DFT results

At the r2SCAN+rVV10 level, a single Ag atom adsorbed on Cu(110) shows an adatom–Cu bond length (shortest) at the most stable site of 2.56 Å, a vertical adatom height in the most favourable adsorption site, referenced to the clean surface's outermost atom of 1.38 Å, a net Bader charge at the lowest-energy adsorption site of -0.06 e and an absolute value of the Hirshfeld-projected spin moment on the adatom, most stable site of 0.00 Bohr magnetons.